First-principles data

Calculations on a Ga atom (bonded to 5 O; 3.53 Å from the defect) at interstitial H (charge +1; as a hydroxyl; nearest metals Zn at 2.6 Å, In at 2.6 Å, In at 2.7 Å, Ga at 3.4 Å and Ga at 3.4 Å) in a-InGaZnO4 model prepared by cooling at 270 K/ps with r2SCAN meta-GGA (remark: not checked against measurements; a learned potential made the glass; without the cell's charged background, about 0.2 eV higher per unit of positive charge; with the core hole its sign may differ) yield a Ga 1s binding energy shift without final-state effects, relative to the Ga average in the defect-free film of -0.24 eV and an initial-state Ga 1s core-level shift (CLS) from the same atom's binding energy in the pristine structure of 0.03 eV. With r2SCAN meta-GGA, we obtain for a Ga atom (bonded to 4 O; 3.26 Å from the defect) at an O vacancy holding one H (charge +1; as H on metal; the missing O was bonded to 2 In and 1 Ga; nearest metals Ga at 1.8 Å, In at 2.1 Å, In at 2.2 Å, Ga at 3.1 Å and Ga at 3.2 Å) in amorphous InGaZnO_x (In/Ga/Zn molar ratio 1/3/2) (remark: not checked against measurements; a learned potential made the glass; without the cell's charged background, about 0.2 eV higher per unit of positive charge; with the core hole its sign may differ) a Ga 1s binding energy shift without final-state effects, relative to the Ga average in the defect-free film of 0.18 eV and an initial-state Ga 1s core-level shift (CLS) from the same atom's binding energy in the pristine structure of 0.26 eV. Calculations on a Ga atom (bonded to 4 O; to 5 O without the defect; 2.80 Å from the defect) at interstitial H (charge +1; as a hydroxyl; nearest metals Ga at 2.4 Å, In at 2.5 Å, Ga at 2.6 Å, In at 2.7 Å and Ga at 2.8 Å) in indium gallium oxide (amorphous, 1 In per 2 Ga) with r2SCAN meta-GGA (remark: not checked against measurements; a learned potential made the glass; without the cell's charged background, about 0.2 eV higher per unit of positive charge; with the core hole its sign may differ) yield a Ga 1s binding energy shift without final-state effects, relative to the Ga average in the defect-free film of 0.19 eV and an initial-state Ga 1s core-level shift (CLS) from the same atom's binding energy in the pristine structure of 0.18 eV. Calculations on a Ga atom (bonded to 4 O; 3.98 Å from the defect) at an O vacancy (charge +2; the missing O was bonded to 3 Ga; nearest metals Ga at 2.0 Å, Ga at 2.1 Å, Ga at 2.7 Å, Ga at 3.0 Å and Ga at 3.0 Å) in amorphous Ga2O3 with r2SCAN meta-GGA (remark: not checked against measurements; a learned potential made the glass; without the cell's charged background, about 0.2 eV higher per unit of positive charge; with the core hole its sign may differ) yield a Ga 1s binding energy shift without final-state effects, relative to the Ga average in the defect-free film of 0.05 eV and an initial-state Ga 1s core-level shift (CLS) from the same atom's binding energy in the pristine structure of 0.19 eV.